1. a-In-Ga-O (cation ratio In:Ga = 1:1), O atom (bonded to 3 In; 2.76 Å from the defect) at interstitial H (charge -1; as a hydroxyl; nearest metals Ga at 2.3 Å, In at 2.6 Å, In at 2.7 Å, Ga at 2.7 Å and Ga at 2.7 Å): r²SCAN (remark: such values missed their lab check; a learned potential made the glass; metals trap two of the electrons, and in HSE06 such forms are almost never as stable as charge +1; includes a lasting rearrangement of the glass) ¹⁷O NMR quadrupolar coupling parameter C_Q 5.74 MHz, asymmetry parameter η of the electric field gradient tensor 0.29
2. carbon substituting for oxygen near the interface of amorphous HfO₂ on amorphous InGaZnO₄, in the amorphous InGaZnO₄, 3.1 Å away from interface 1: r²SCAN (remark: one site in one model; one charge is only metastable; includes a wider rearrangement of the stack; the same calculation in HSE06 missed its lab check) (0/-1) charge transition level above the VBM of amorphous InGaZnO₄ 2.77 eV
3. hexagonal La2O3 (P-3m1), Bi on La's site, net spin 1 μB at charge +1 and 0 μB at charge 0: HSE06 (remark: one charge is never the lowest (negative U); the host also self-traps holes; such barriers missed their lab check, and real ones can be far lower) Marcus activation energy for hole capture by the defect in charge state 0 0.00 eV
4. α-AlF₃(011̄2) at the hexacoordinated surface site, reaction Al(N2H4)* + 3 F* → Al vacancy + AlF3(N2H4)(g) at a top Al atom (originally bonded to 6 F), 1.92 nm² supercell: ωB97M-V//r2SCAN+rVV10 (remark: not checked against measurements; a state may be metastable) energy required for desorption of the etch product 6.32 eV
5. the reaction CH* → C* + H* on Ir(100): r2SCAN+rVV10//rev-vdW-DF2 (remark: the same calculation in rev-vdW-DF2 missed its lab check) forward barrier Ea,fwd, referenced to the adsorbed reactant 1.06 eV
6. hexagonal gallium nitride (P6₃mc), Na interstitial at a perfect basal screw dislocation, Burgers vector 1/3⟨11-20⟩, line along ⟨11-20⟩, core structure: shuffle set, in the middle of a six-membered ring, one defect per 12.7 Å of line: HSE06 on r2SCAN geometries (remark: not checked against measurements) lowest-formation-energy charge state in the dislocation core, EF at midgap 1 e, thermodynamically stable defect charge state in bulk, midgap Fermi level 1 e, charge transition level ε(+2/+1) at the dislocation core, relative to the bulk VBM 0.69 eV, charge transition level ε(+1/0) at the dislocation core, relative to the bulk VBM 1.93 eV, charge transition level ε(0/-1) at the dislocation core, relative to the bulk VBM 2.21 eV
7. polar orthorhombic (Pca21) Hf₀.₅Zr₀.₅O₂ with Mg on 6.25% of the cation sites and Ta on 12.5% of the cation sites, zero stress, one Hf₁₃Zr₁₃Ta₄Mg₂O₆₄ special quasirandom structure (SQS): PBEsol (remark: not checked against measurements) average ion-clamped dielectric constant ε∞ 5.35
8. RhH(CO)₄* + O* → RhH(CO)₃* + CO₂* over Rh(111) at an O precoverage of 10.2 per nm², supercell area of 1.57 nm²: harmonic transition-state theory on RPBE//rev-vdW-DF2 (remark: it may split as it lands; the barrier may be too high, as the path starts above the reactants' lowest state; may be too fast, as any rise to the separated fragments isn't counted) log10 k_fwd (s⁻¹ per site, unit coverages) at 200 °C -2.0, log10 k_fwd (s⁻¹ per site, unit coverages) at 300 °C 0.6, log10 k_fwd (s⁻¹ per site, unit coverages) at 400 °C 2.4